First-principles data

gaseous In(PH3), name: (phosphine)indium
functional: binary-encounter-Bethe (BEB) theory on G0W0 levels//ωB97X-D3(BJ)
remark: not checked against measurements
electron kinetic energy at the ionisation cross-section peak (E_peak): 54 eV

gaseous SiHCl, name: chlorosilylene
functional: binary-encounter-Bethe (BEB) theory on G0W0 levels//ωB97X-D3(BJ)
remark: not checked against measurements
electron kinetic energy at the ionisation cross-section peak (E_peak): 60 eV

gaseous P(OH)2, name: dihydroxophosphorus
functional: binary-encounter-Bethe (BEB) theory on G0W0 levels//ωB97X-D3(BJ)
remark: not checked against measurements
electron kinetic energy at the ionisation cross-section peak (E_peak): 80 eV

gaseous Zn(OMe)2, name: dimethoxozinc
functional: binary-encounter-Bethe (BEB) theory on G0W0 levels//ωB97X-D3(BJ)
remark: not checked against measurements
electron kinetic energy at the ionisation cross-section peak (E_peak): 90 eV

gaseous AlF3(CO), name: carbonyltrifluoroaluminium
functional: binary-encounter-Bethe (BEB) theory on G0W0 levels//ωB97X-D3(BJ)
remark: not checked against measurements
electron kinetic energy at the ionisation cross-section peak (E_peak): 108 eV

gaseous Te(OH)(OtBu), name: (tert-butoxo)(hydroxo)tellurium
functional: binary-encounter-Bethe (BEB) theory on Hartree-Fock orbitals with an ωB97M-V threshold
remark: not checked against measurements
electron kinetic energy at the ionisation cross-section peak (E_peak): 76 eV

gaseous B(allyl)Me2, name: (allyl)dimethylborane
functional: binary-encounter-Bethe (BEB) theory on G0W0 levels//ωB97X-D3(BJ)
remark: not checked against measurements
electron kinetic energy at the ionisation cross-section peak (E_peak): 71 eV

gaseous AsHMe2, name: dimethylarsine
functional: binary-encounter-Bethe (BEB) theory on G0W0 levels//ωB97X-D3(BJ)
remark: not checked against measurements
electron kinetic energy at the ionisation cross-section peak (E_peak): 64 eV

gaseous SH(OMe), name: hydrido(methoxo)sulfur
functional: binary-encounter-Bethe (BEB) theory on G0W0 levels//ωB97X-D3(BJ)
remark: not checked against measurements
electron kinetic energy at the ionisation cross-section peak (E_peak): 75 eV

gaseous B(iPr)3, name: triisopropylborane
functional: binary-encounter-Bethe (BEB) theory on Hartree-Fock orbitals with an ωB97M-V threshold
remark: not checked against measurements
electron kinetic energy at the ionisation cross-section peak (E_peak): 74 eV

gaseous GeMe2(SiH3), name: dimethyl(silyl)germanium
functional: binary-encounter-Bethe (BEB) theory on G0W0 levels//ωB97X-D3(BJ)
remark: not checked against measurements
electron kinetic energy at the ionisation cross-section peak (E_peak): 60 eV

gaseous BMe2(NH3), name: amminedimethylboron
functional: binary-encounter-Bethe (BEB) theory on G0W0 levels//ωB97X-D3(BJ)
remark: not checked against measurements
electron kinetic energy at the ionisation cross-section peak (E_peak): 66 eV

gaseous As(tBu)Cl2, name: (tert-butyl)dichloroarsine
functional: binary-encounter-Bethe (BEB) theory on G0W0 levels//ωB97X-D3(BJ)
remark: not checked against measurements
electron kinetic energy at the ionisation cross-section peak (E_peak): 68 eV

gaseous SnH(NH2), name: amidohydridotin
functional: binary-encounter-Bethe (BEB) theory on G0W0 levels//ωB97X-D3(BJ)
remark: not checked against measurements
electron kinetic energy at the ionisation cross-section peak (E_peak): 58 eV

gaseous GeF3I, name: trifluoroiodogermane
functional: binary-encounter-Bethe (BEB) theory on G0W0 levels//ωB97X-D3(BJ)
remark: not checked against measurements
electron kinetic energy at the ionisation cross-section peak (E_peak): 84 eV